Simulation summary

formula & case & functional & lowest zone-centre optic mode frequency (negative when imaginary) [cm^-1] \\
\hline
beta-zirconium monosilicide & uniaxial [010] strain of +2.4%, laterally clamped & DFT (PBEsol) & 155.2 \\